Calculated properties

Compound	Symmetry	Method	Calculated bandgap [eV]
KTaS5	P2_1/c	HSE06	2.43
Cs5S2F	C2/c	HSE06	3.27
Ag3In(PO4)2	C2/m	GW (G0W0@r²SCAN)	3.56
TlEu2Br6	P-31m	r²SCAN+rVV10	0.00
Mn(PO4)(OH)	P-1	HSE06	2.64
Na10EuSn12	I-43m	HSE06	1.03
K3PS3	P213	HSE06	3.57
Ba2AlCrTe5	Cmc2_1	HSE06	0.75
Cs2S2O3·H2O	C2/m	HSE06	5.52
InCl	Cmcm	HSE06	1.44
K3AcNp2S6	C2/m	HSE06	1.70
NaV2Cl6	C2/m	HSE06	1.02
La8RhGe5	I-4	r²SCAN	0.00
YPoBr	Pmmn	HSE06	1.44
Rb3LiU2Te6	C2/m	r²SCAN+rVV10	0.00
Cs2LiGdCl6	Fm-3m	r²SCAN+rVV10	4.27